AgZnGaS3 in Cm (start: HSE06) was studied in G0W0@HSE06, where its minimum direct energy gap E_g from HSE06-based G₀W₀ equals 2.41 eV and its smallest vertical gap relative to the band gap E_g, both from HSE06-based G₀W₀ equals 0.04 eV.